Calculated properties

Task: estimate the r2SCAN result for rhombohedral Ti₂V₂Mn₃Co (R3̄m).
Answer: magnetic moment 0.42 μB/atom

Task: estimate the PBEsol result for cubic V₂TcSi (F4̄3m).
Answer: volume 12.8 Å³/atom

Q: What does HSE06 with spin-orbit coupling give for α-SnO?
A: The excess of the least direct gap over the band gap by HSE06 with spin-orbit coupling is 2.32 eV and the narrowing of HSE06's band gap by spin-orbit coupling is 0.01 eV.

Task: estimate the r2SCAN result for interstitial H in tetragonal TmNi₂P₂ (I4/mmm) (remark: 4f moments left out).
Answer: binding energy of one added H atom -1.27 eV, volume that one added H atom takes up 4.0 Å³ and change of the cell's net moment with one H atom added 0.00 μB

Task: estimate the r2SCAN result for the (001) face of tetragonal Cu₂O (I4₁/amd) (slab: large).
Answer: adsorption energy of H by r2SCAN 0.59 eV

Task: estimate the r2SCAN result for orthorhombic Ti₃Sn₂O₈ (Pbam).
Answer: formation energy -2.67 eV/atom

Task: estimate the r2SCAN result for CrV2MoN5 (P63mc).
Answer: magnetic moment 0.00 μB/atom

Task: estimate the r2SCAN+U result for triclinic Mg₇Mn₅Fe₅Ge₆O₃₂ (P1̄).
Answer: magnetic moment 0.00 μB/atom

Task: estimate the r2SCAN result for the (112̄0) face of hexagonal TbMgPd (P6̄2m).
Answer: surface energy 1.07 J/m2

Task: estimate the r2SCAN result for trigonal NaLi₂In₄Rh₅F₃₀ (P3̄).
Answer: shear modulus 26 GPa and Young's modulus 66 GPa

Q: What does HSE06 give for trigonal Cs₂PbW₃O₁₂ (P3̄c1)?
A: The calculated least direct gap is 3.60 eV.

Task: estimate the r2SCAN result for wurtsalt ZnZrN₂.
Answer: magnetic moment 0.00 μB/atom

Task: estimate the r2SCAN result for Tc3Pt (P63/mmc).
Answer: magnetic moment 0.00 μB/atom

Task: estimate the r2SCAN result for the (010) face of orthorhombic Sc₂ReB₃ (Cmcm).
Answer: work function 2.96 eV

Task: estimate the HSE06 result for orthorhombic BaCu₄Se₂S (Cmcm).
Answer: calculated band gap 0.83 eV

Task: estimate the r2SCAN result for tetragonal Sm₂YAu₃Sb₄ (I4̄2d) (remark: 4f moments left out).
Answer: magnetic moment 0.00 μB/atom

Q: What does r2SCAN give for fcc Hg (NM calculation)?
A: The density is 12.07 g/cm³, the cohesive energy is 0.44 eV/atom and the states at Fermi level is 0.308 per eV per atom.
Experimentally, Hg (rhombohedral, R-3m) has a density of 14.26 g/cm³. Experimentally, Hg (solid, R-3m) has a cohesive energy of 68 kJ/mol.

Task: estimate the r2SCAN result for orthorhombic Fe₂Mo₃O₁₂.
Answer: magnetic moment 0.00 μB/atom

Task: estimate the r2SCAN+rVV10 result for the (001) face of orthorhombic Cs₃Li₂CuSeS₂ (Pmma).
Answer: semilocal electron affinity 0.42 eV and semilocal ionisation energy 2.51 eV

Q: What does r2SCAN+rVV10 give for rhombohedral NaSnP (R3̄m)?
A: The volume is 25.0 Å³/atom.

Task: estimate the r2SCANh result for orthorhombic KNOF₂ (Pnma).
Answer: formation energy -1.43 eV/atom

Task: estimate the r2SCAN result for trigonal Ca₂Y₂Hf₄N₇ (P3̄m1) (remark: the magnetic order is undecided).
Answer: largest atomic moment 0.26 μB, magnetisation 0.02 T, size of the spin polarisation at Fermi level 47 % and lead of parallel spins over the best other order 0.0 meV per magnetic atom

Task: estimate the r2SCAN result for CdBeTe2 (P-4m2).
Answer: shear modulus 22 GPa and Young's modulus 58 GPa

Q: What does r2SCAN give for tetragonal TlO₂ (I4/mmm)?
A: The bulk modulus is 135 GPa.